Computed values

* rhombohedral sodium rhodium plutonium sulfide (Na3Rh3PuS8) [R-3m]: r²SCAN formation energy -1.1 eV/atom
* hexagonal ScPd3Ga2 intermetallic [P63/mmc]: r²SCAN formation energy -0.8 eV/atom